monoclinic Br2HoI (C2/m)
functional: r²SCAN+rVV10
density: 5.10 g/cm³
energy above competing phases: 2 meV/atom